Simulation summary

rev-vdW-DF2 run on Sb₆SeTe₈ (space group C2/m), sheet, layer count 1 finished: ionization potential = 5.06 eV
DFT-r2SCAN run on Y₄Ag₄Se₃STe₄ (space group Cm) finished: mean bond length at the Se site for 7-fold coordination = 3.071 Å, mean bond length at the S site for 7-fold coordination = 3.036 Å
DFT-r2SCAN run on ordered Hf₀.₅Ti₀.₅N (space group P6₃/mmc), Nᵢ (q = 0) defect, supercell size: 32 atoms finished: maximum host-atom displacement = 0.671 Å
DFT-r2SCAN run on Ag2AsSe3 (space group Imm2), (010) surface, 12.0 Å film finished: E_surf = 0.23 J m-2